- Y$_{8}$Sb$_{3}$Te$_{4}$ (C2/m, no. 12), Nb dopant on a Sb site (site 1 of 2), 1 of 6 replaced: PET-OMAD-S (machine-learned potential) substitution energy E$_{sub}$ 4.80 eV
- Mg2InCr3S8 (R-3m), Cl substituting for S (next to 3 Cr and 1 Mg), 1 in 16: r²SCAN+rVV10 (remark: not the ground state) substitution energy E$_{sub}$ 0.17 eV